| formula | functional | per-defect segregation energy [eV] | grain boundary formation energy [J/m²] | excess volume [angstrom] |
|---|---|---|---|---|
| Σ27(115) grain boundary in Cu with a vacancy at the loose site | PET-MAD (a learned potential) | -0.102 | 1.82 | 1.01 |
| (11-24) GB in Ru with S substituting for Ru at the site of large Voronoi volume | PET-MAD (a learned potential) | -0.21 | 1.59 | 0.850 |